First-principles data

PbBa2B2S6 (No. 12) by r2SCAN+rVV10 => B-site Vzz 2.37 ×10²¹ V/m², EFG asymmetry (B) 0.06, B quadrupolar coupling magnitude 2.33 MHz, position of the highest-frequency peak in the boron NQR spectrum 1.16 MHz
Na3Pb2US6 (C2/m) by DFT-r2SCAN => energy above the convex hull 0.0 meV atom⁻¹, cohesive energy 3.97 eV/atom, D_calc 5.19 g/cc, formation energy with SOC -1.266 eV/atom
TiInCoS3 (No. 11) by DFT-r2SCAN => average cobalt spin moment with its induced spin polarisation included 1.7 μB
IrNiHfMg (No. 216) by DFT-r2SCAN => distance between the nearest hafnium and nickel atoms 2.72 angstrom, distance between the nearest magnesium and iridium atoms 2.72 angstrom, distance between the nearest magnesium and nickel atoms 2.72 angstrom